Cu6Zn6Ge in I4/mmm, (001) surface
functional: DFT-r2SCAN
WF: 4.94 eV

TiVO3 in R32
functional: r2SCAN+U
rigidity modulus: 86 GPa
tensile modulus: 226 GPa

Cu4Mn13Al11Te32 in P3m1
functional: r2SCAN+rVV10
calculated energy gap: 0.00 eV

Mg6In2N in P4/mmm
functional: linear response in r2SCAN
electron-phonon mass enhancement parameter λ: 0.33

HfSn2O6 in P42/mnm
functional: DFT-r2SCAN
bulk modulus: 214 GPa

Ag3NbSe4 in P-43m
functional: r2SCAN+rVV10
ΔHf: -0.44 eV per atom

Sr3BN3 in P4/mmm, temperature: 900, bands: hse06, carriers: electrons, doping: 19
functional: perturbation theory (r2SCAN)
high-frequency dielectric constant used as input to AMSET: 5.1

LaPa6TaO19 in P-6c2, non-spin-polarized
functional: DFT-r2SCAN
ΔHf: -3.73 eV per atom

CaSiN2 (calcium silicon nitride) in Pna21
functional: DFT-r2SCAN
rigidity modulus: 71 GPa
tensile modulus: 183 GPa

W4SiO12 in C2/c
functional: r2SCAN+U
energy change from FM to the most stable non-FM ordering: -20 meV per magnetic atom

Ba2HfTiO6 in P4/mmm
functional: DFT-HSE06
calculated direct band gap: 3.42 eV

rock-salt InP in Fm-3m
functional: phonons alone in r2SCAN, at 300 K
electron MFP at 300 K (r²SCAN, incl. SOC correction if any): 2.9 nm
r2SCAN electron-phonon resistivity at 300 K, SOC-corrected where applicable: 40.39 μΩ·cm

Y2MnTe7 in Cmmm
functional: r2SCAN+rVV10
width of the hyperbolic energy window: 1.66 eV
chroma: 12
lightness in CIE L*a*b* colour space: 67
color coordinate a*: 11
yellowness (b*): 4
minimum plasma frequency over polarization directions: 0.65 eV

ordered CdTe0.25Se0.75 in Pmm2
functional: Boltzmann equation in r2SCAN+rVV10
ratio of coherence conductivity κc to total lattice thermal conductivity κL at 300 K (BTE with the r2SCAN functional): 3.00 %
ratio of largest to smallest principal lattice thermal conductivity at 300 K from the phonon Boltzmann equation at the r²SCAN level: 1.12
smallest eigenvalue of the κL tensor at 300 K (r2SCAN-BTE): 3.48 W/mK
r2SCAN BTE mode-averaged phonon linewidth normalized by frequency at 300 K: 3.00 %
r2SCAN BTE lattice thermal conductivity at 300 K, averaged over x, y and z: 3.76 W/mK

NaPtIr2O6 in Cmmm, spin-orbit: if heavy
functional: Ziman's formula (on r2SCAN's electron-phonon coupling, with PBEsol's spin-orbit correction)
relative increase in electron-phonon resistivity with temperature at 300 K in r²SCAN (spin-orbit correction included, if any): 0.475 % per K

ScZr3CN3 in Pm-3m, spin-orbit: if heavy
functional: phonons alone in r2SCAN, at 300 K
ρph(300 K): 12.96 μΩ·cm
electron MFP at 300 K (r²SCAN, incl. SOC correction if any): 9.4 nm

NiAs-type beryllium selenide
functional: DFT-r2SCAN
magnetic moment per atom: 0.00 Bohr magnetons per atom

Nb2MoO8 in P21
functional: r2SCAN+rVV10
bulk modulus: 96 GPa

Si3H4 in I-4m2, no spin
functional: DFT-r2SCAN
crystallographic density Dx: 1.30 g/cm3
E_coh: 3.23 eV per atom

PbMgSc4S8 in F-43m
functional: DFT-HSE06
magnetic moment per atom: 0.00 Bohr magnetons per atom

MgRhBi in F-43m
functional: Meep, on r2SCAN+rVV10
dense-line contrast of the mask: 96.4 %
mask-induced best-focus difference between two pitches: 5.1 nm

zircon-type yttrium arsenate in I41/amd
functional: G0W0 with the Bethe-Salpeter equation (from r2SCAN)
calculated G0W0+BSE optical gap: 6.43 eV
lowest zero-momentum exciton energy EX (G0W0/BSE): 6.43 eV
calculated electron–hole binding energy counted in the optical gap E_opt: 0.76 eV

Li3Ir in Fm-3m
functional: optB86b-vdW
average volume per atom: 13.1 Å³/atom

TiNb2Cu in R-3m
functional: DFT-r2SCAN
average volume per atom: 16.1 Å³/atom